Ti2OF5 (space group P3_221); r²SCAN+U; electron band mass 2.60 m_0